At the r2SCAN+rVV10, averaged at 300 K level, DyAg3Te3 (space group R-3) shows an average hole effective mass of 0.42 m_e.

According to r2SCAN+U+rVV10, RbBa16V7I48 (space group No. 2) has an average volume per atom of 40.0 Å³ per atom.

At the r2SCAN+U+rVV10 level, Li2V4O11 (space group C2/m) shows a magnetization M of 0.00 Bohr magnetons per atom.

At the DFT (r2SCAN) level, Nb2AlSiAs2 (space group No. 115) shows a rigidity modulus of 95 GPa and a Young's modulus E of 235 GPa.

According to r2SCAN+rVV10, Sr2BeAs2 (space group No. 132) has an average volume per atom of 24.9 Å³ per atom.

At the r2SCAN+rVV10 level, Si6Se (space group No. 119) shows a formation energy per atom of -0.07 eV atom⁻¹.

According to DFT (r2SCAN), PaB2 (space group No. 191) has an average volume per atom of 12.0 Å³ per atom.

According to DFT (r2SCAN), Mg2Ga2O3 (space group No. 166) has a formation energy per atom of -1.94 eV atom⁻¹.

At the r2SCAN+rVV10 level, In8SeS5Cl6 (space group P31m) shows a density ρ of 4.22 g/cc, an energy above the convex hull of competing phases of 16 meV per atom and a cohesive energy (E_coh) of 3.34 eV atom⁻¹.

At the DFT (r2SCAN) level, Li7Pt2Ag9Sn6 (space group No. 156) shows a formation energy per atom of -0.31 eV atom⁻¹.

According to DFT (r2SCAN), the Zn2GaO2N(010) surface (space group No. 36) has a surface energy σ of 1.29 J/m2.

At the DFT (r2SCAN) level, the Mn3FeCo4Sb2(001) surface (space group No. 139) shows a surface energy σ of 0.48 J/m2.

According to hybrid DFT (HSE06), ordered Sr2Ca3O13P3 (space group No. 2) has a calculated band gap Eg of 4.98 eV.

At the DFT (r2SCAN) level, Nb2FeAl3 (space group No. 194) shows a mean energy for a set of vacant lattice sites of 2.43 eV.

At the G0W0 from r2SCAN level, FrAl2SbTe2 (space group P-4m2) shows a calculated Eg (G0W0) of 2.16 eV.

According to DFT (r2SCAN), the Ta2Ga2C(0001) surface (space group No. 194) has a surface energy σ of 1.75 J/m2.